First-principles data

Compound, Space group, System, Method, Result
ScRhPtSn, I-4m2, "(100) surface, 8.4 Å film", hybrid DFT (HSE06), calculated band gap 0.0 eV
NbMoCo8Al2, P3m1, "neutral Al vacancy (next to 3 Al, 12 Co and 1 Nb), 36-atom cell", DFT (PBEsol), density of states within about 0.4 eV of the Fermi level 1.312 states/eV per atom; spin polarisation near the Fermi level -7.39 %; largest spin moment on one atom 0.818 μB